First-principles data

## α-AlF3(01-12) with one added AlF3 unit, reaction Al(CF3COO)* + 2 F* → AlF2(CF3COO)(g) at the added Al atom (originally bonded to 5 F), 1.92 nm² cell
r2SCAN+rVV10 results
remark: not checked against measurements; a state may be metastable
desorption energy of the volatile etch product: 3.47 eV

## (100) surface of β-ZrF4 with one ZrF4 unit added, reaction ZrI4* → ZrI4(g) at the added Zr atom (originally bonded to 6 F), cell area 1.54 nm²
rev-vdW-DF2//r2SCAN+rVV10 results
remark: not checked against measurements
desorption energy of the volatile etch product: 0.68 eV